First-principles data

Compound, Space group, System, Method, Remark, Highest phonon wavenumber at q = 0 (without LO–TO splitting) [cm^-1]
InAl3P4, P-43m, -1% [001] uniaxial strain, PET-OMAD-S (machine-learned potential), without LO-TO splitting, 422
AlB2-type hafnium diboride, P6/mmm, biaxially strained by +2.4% in the (0001) plane, r²SCAN, without LO-TO splitting, 725